When a Zn atom (bonded to 5 O; 3.04 Å from the defect) at interstitial H (charge -1; as a hydroxyl; nearest metals Zn at 2.3 Å, Zn at 2.5 Å, In at 2.6 Å, In at 2.6 Å and Ga at 3.0 Å) in melt-quenched amorphous InGaZnO4 (quench rate 3 K/ps) is calculated with HSE06 on r²SCAN geometries (remark: such values missed their lab check; a learned potential made the glass; it may ionize in a larger cell; metals trap two of the electrons, and in HSE06 such forms are almost never as stable as charge +1), the C_Q (e²qQ/h) of ⁶⁷Zn is -15.8 MHz.